Task: estimate the LDA result for Eu-doped polar orthorhombic ZrO2 (Pca2₁) with Eu on 12.5% of cation sites and charge-compensating vacancies on 3.12% of O sites (stress-free, one quasi-random Zr28Eu4O62 cell, single domain, axis 1 the long one and 3 along the polarization as counted from fluorite) (remark: not checked against measurements; a more distorted form of the stress-free polar phase is lower).
Answer: piezoelectric constant d31 23.5 pm/V, piezoelectric constant d32 -9.0 pm/V, piezoelectric constant d15 3.7 pm/V and piezoelectric constant d24 16.6 pm/V